Formula & Symmetry & Method & Mixing energy relative to In₂PAs and In₂SbAs in the R3m structure [meV per atom] \\
\hline
In₄SbPAs₂ & Pm & DFT-PBEsol & 13.30 \\